DFT results

Compound	Symmetry	System	Functional	Remark	Result
W2RuPt3Ni2	Fmmm	-	DFT-r2SCAN	-	average distance between Pt and its 12 nearest neighbours 2.704 angstrom
ordered In0.5Ga0.5S	P21/m	+2.4% biaxial strain in the (010) plane, other dimensions held	MACE-MPA-0 (machine-learned potential)	-	energy difference ΔE with respect to the unstrained lattice 2.659 meV per atom; average of the two in-plane principal stresses (tension taken as positive) 0.566 GPa
InGeSbS	P3m1	-	r²SCAN+rVV10	-	cell volume per atom 28 Å³/atom
Zn3Ag5Al4	Cm	-	DFT-PBEsol	-	transverse elastic wave velocity in the polycrystal 2.603 km/s; elastic Debye temperature θD 346.6 K
MgCd2Se2Te	Imm2	-	DFT-PBEsol	without LO-TO splitting	highest Γ-point phonon frequency 276 cm^-1
CuPbAsO4	P-1	+0.75% biaxial strain in the (001) plane	PET-OMat-S (machine-learned potential)	doubtful: a label or description may not fit the structure that was computed	cell volume per atom 17 Å³/atom
HgTe	P3221	+1% biaxial strain in the (11-20) plane	DFT-PBEsol	-	energy difference ΔE with respect to the unstrained lattice 1.081 meV per atom; average of the two in-plane principal stresses (tension taken as positive) 0.572 GPa
ordered TaZr0.5Ti0.5N2	P3m1	-	DFT-PBEsol	-	electronic DOS in a window of about ±0.2 eV centered on the Fermi energy 0.355 states/eV per atom; GH 168.9 GPa; Young's modulus (Voigt–Reuss–Hill average) 429.8 GPa; C11 582.2 GPa; C12 183.1 GPa; C13 172.1 GPa
ordered Cd0.2Hg0.8S0.2Se0.2Te0.6	Cm	-	Stillinger-Weber (force field)	-	cell volume per atom 31 Å³/atom
InBNP	Pmc21	-	DFT-PBEsol	without LO-TO splitting	highest Γ-point phonon frequency 893 cm^-1
ordered Ba0.5Sr0.5C2	P-1	-	DFT-r2SCAN	-	crystallographic density Dx 3.553 g/cm³; mean distance to the closest neighbouring atom 1.782 angstrom; lattice constant a 4.515 angstrom; cell parameter along the b axis 7.458 angstrom; lattice constant c 7.956 angstrom; average distance between Ba and its 8 nearest neighbours 3.048 angstrom
Nb4AsP3	C2	+0.75% biaxial strain in the (001) plane	HSE12s	-	theoretical band-gap energy 0.0 eV
wurtzite GaP	-	+1.5% biaxial strain in the (10-10) plane	DFT-r2SCAN	-	energy difference ΔE with respect to the unstrained lattice 5.453 meV per atom; average of the two in-plane principal stresses (tension taken as positive) 2.813 GPa
RbBiTe2	R-3m	-	PET-OMAD-S (machine-learned potential)	without LO-TO splitting	highest Γ-point phonon frequency 125 cm^-1
wurtzite ZnSe	-	-4.5% biaxial strain in the (10-10) plane, other dimensions held	PET-OMAD-S (machine-learned potential)	-	energy difference ΔE with respect to the unstrained lattice 46.20 meV per atom; average of the two in-plane principal stresses (tension taken as positive) -8.067 GPa
Ta2CoAl3	R-3m	-	WC	-	C33 355.9 GPa; C44 121.8 GPa; Poisson's ratio (Voigt–Reuss–Hill average) 0.236; polycrystalline P-wave velocity 6.002 km/s; transverse elastic wave velocity in the polycrystal 3.527 km/s; elastic Debye temperature θD 477.3 K